Simulation summary

Calculations on CsCaBiCl₆ (P312) with r²SCAN+rVV10 yield an electron effective mass m* of 1.40 m_0.
With DFT-r2SCAN, we obtain for CaPd₄In₂Ga (R3̄m) a ⟨V_Bader⟩(Ca) of 12.8 Å3, a ⟨V_Bader⟩(Pd) of 20.3 Å3, a ⟨V_Bader⟩(In) of 18.6 Å3 and a ⟨V_Bader⟩(Ga) of 12.9 Å3.
Calculations on SrCoZn₁₁ (C2/m) with DFT-r2SCAN yield an unscreened plasma frequency of 3.74 eV, a v_F,rms of 5.19 ×10⁵ m/s, a ρλ of 20.4 ×10⁻¹⁶ Ω m², a lowest plasma frequency ω_p of 2.47 eV, a largest intraband plasma frequency of 4.41 eV and a ρλ product along the best axis of 14.7 ×10⁻¹⁶ Ω m².
Calculations on CuSe3Br (Pmna) with DFT-r2SCAN yield an electron effective mass for density of states calculations of 1.7 m_0, a N_C (300 K) of 5.7e+19 cm⁻³, a CB1–CB2 separation of 0.00 eV, a m_h* of 2.0 m_0, a valence band DOS mass of 2.3 m_0 and a VB effective density of states at 300 K of 8.5e+19 cm⁻³.